1. CaZn2Sb2 (P-3m1): HSE06 formation energy per atom -0.6 eV per atom
2. BaSrTiO4 (Cmcm): r2SCAN formation energy per atom -3.3 eV per atom; vs measured: BaSrTiO4 (phase not stated): formation enthalpy -2276.1 kJ/mol
3. PdBrCl (C2, No. 5): r2SCAN+rVV10 formation energy per atom -0.5 eV per atom
4. Li3Pb (Fm-3m, No. 225): r2SCAN formation energy per atom -0.4 eV per atom
5. TlFeTe2 (C2/m, No. 12): r2SCAN+rVV10 formation energy per atom -0.2 eV per atom
6. TlBeCl4 (P-3): rev-vdW-DF2 formation energy per atom -1.2 eV per atom
7. Er3Au3Sb4 (I-43d, No. 220): r2SCAN formation energy per atom -0.9 eV per atom
8. CdNi2O4 (I41/a, No. 88): r2SCAN+U formation energy per atom -1.1 eV per atom